When the bond-breaking step N2H4* → NH2NH* + hydrogen adatom on molybdenum (110) with a preadsorbed NH density of 12.5 nm⁻² (1.12 nm² of surface per periodic cell) is calculated with harmonic transition-state theory on optB88-vdW//rev-vdW-DF2 (remark: the same calculation in rev-vdW-DF2 missed its lab check on clean surfaces' barriers; the barrier may be too high, as the path starts above the reactants' lowest state; any barrier to entering the layer is left out), the log₁₀ of the reaction probability per gas-surface collision at 300 °C, without blocking by the layer is -6.5.
We ran harmonic transition-state theory on r2SCAN+rVV10//rev-vdW-DF2 on the reaction Ru(PhEt)(chd)* → Ru(cyclo[CH2CHCHCHCHCH])(PhEt)* + H* on Ru(0001) precovered with 7.5 O per nm² (1.59 nm² cell, PhEt: ethylbenzene, chd: 1,3-cyclohexadiene) (remark: the same calculation in rev-vdW-DF2 missed its lab check on clean surfaces' barriers; any barrier to entering the layer is left out; may be too fast, as any rise to the separated fragments isn't counted) and found that its log₁₀ of the reaction probability per gas-surface collision at 300 °C, without blocking by the layer is 0.0.
When the elementary step CH3CH2OH* → CH3CH2O* + H* on Cl-covered Rh(111) with 6.0 preadsorbed Cl atoms per nm² (1.01 nm² of surface per periodic cell) is calculated with harmonic transition-state theory on optB88-vdW//rev-vdW-DF2 (remark: the same calculation in rev-vdW-DF2 missed its lab check on clean surfaces' barriers; any barrier to entering the layer is left out), the log₁₀ of the reaction probability per gas-surface collision at 300 °C, without blocking by the layer is -4.1.